Q: What does hybrid DFT (HSE06) give for Al₂CdB₆ (space group P6/mmm, no. 191) (remark: without LO-TO splitting)?
A: The highest zone-center phonon is 955 cm⁻¹.